{"compound": "Y3GeSe2", "space_group": "P-3m1", "method": "DFT (r2SCAN)", "Y–Ge nearest-neighbor distance [Å]": 2.84, "Y–Se nearest-neighbor distance [Å]": 2.90}
{"compound": "AlMnGd3S7", "space_group": "P6_3", "method": "DFT (r2SCAN)", "Al–S nearest-neighbor distance [Å]": 2.23, "Mn–S nearest-neighbor distance [Å]": 2.50, "Gd–S nearest-neighbor distance [Å]": 2.78}
{"compound": "AgLaSrSe3", "space_group": "Pnma", "method": "r2SCAN+rVV10", "Ag–Se nearest-neighbor distance [Å]": 2.67, "La–Se nearest-neighbor distance [Å]": 2.99, "Sr–Se nearest-neighbor distance [Å]": 3.13}
{"compound": "SnTiZr", "space_group": "Pnma", "method": "DFT (r2SCAN)", "Ti–Sn nearest-neighbor distance [Å]": 2.80, "Zr–Sn nearest-neighbor distance [Å]": 2.95}